crystal, system, functional, remark, harmonic wavenumber [cm-1]
α-cristobalite SiO2(101) slab bearing 4.9 single silanols (≡Si-OH) per square nanometer of surface, "band of the Se-H stretch of SeH bonded to Hf (one mode per cell) at the reacting site after the step O-HfCl3* + H2Se → O-HfCl2(SeH)* + HCl (earlier: HfCl4 binds at O-H and loses Cl as HCl), 1.6 nm² per periodic cell", PBEsol, such values missed their lab check in r2SCAN+rVV10; the product may have lower forms, 2329